DFT results

Crystal & Space group & Functional & Debye characteristic temperature from elastic data [K] \\
\hline
tetragonal Al1 I4 Li1 Na2 & #139 & DFT (PBEsol) & 165.5 \\
Zr3TiN4O2 & Cm & MACE-MPA-0 (machine-learned potential) & 529.1 \\
SrPb3Se4 & Cmmm & DFT (PBEsol) & 209.7 \\
tetragonal Rh2 Sn1 Ti1 & #139 & DFT (r2SCAN) & 377.1 \\